{"formula": "KTmTe2", "sg": "R-3m", "xc": "r²SCAN+rVV10", "m_h (∥ ab) [m₀]": 0.36, "hole effective mass along [001] [m₀]": 2.4}